Simulation summary

With HISS+SOC, we obtain for a (110)-oriented surface of HfPtNiIn (space group F-43m, no. 216) (9.0-Å-thick slab) (remark: doubtful: it includes the strain energy of another functional's geometry) a specific surface energy of 1.63 J m⁻².
Calculations on the (100) surface of Ru2CuAl6 (space group C2/m) (12.5 Å film) with r2SCAN yield a specific surface energy of 1.70 J m⁻².